Simulation summary

DFT-r2SCAN gives Be2TeS [I-42d] a strongest Raman line of 504 cm-1, a strongest Raman line percent of area of 54, a strongest Raman line efficiency of 920 ×10⁻⁹ per cm per sr, a total Raman efficiency of 1700 ×10⁻⁹ per cm per sr and a mean electronic permittivity of 6.17. DFT-r2SCAN gives the indium aluminum nitride InAlN₂ [No. 26] a strongest Raman line of 634 cm-1, a strongest Raman line percent of area of 35, a strongest Raman line efficiency of 250 ×10⁻⁹ per cm per sr, a total Raman efficiency of 700 ×10⁻⁹ per cm per sr and a mean electronic permittivity of 5.50. DFT-r2SCAN gives PRhS [No. 29] a strongest Raman line of 434 cm-1, a strongest Raman line percent of area of 35, a strongest Raman line efficiency of 3800 ×10⁻⁹ per cm per sr, a total Raman efficiency of 11000 ×10⁻⁹ per cm per sr and a mean electronic permittivity of 15.19. DFT-r2SCAN gives Ce₂N₂Se [No. 164] a strongest Raman line of 380 cm-1, a strongest Raman line percent of area of 70, a strongest Raman line efficiency of 10000 ×10⁻⁹ per cm per sr, a total Raman efficiency of 15000 ×10⁻⁹ per cm per sr and a mean electronic permittivity of 11.70.